Simulation summary

According to HSE06 at r2SCAN's lattice, the Sb–C complex (Sb(Si)–C(i)) in silicon (charge -1, Cs symmetry, local vibrational mode: the 2nd highest of 3) has a harmonic wavenumber (64-site cell, one k-point) of 853 cm-1.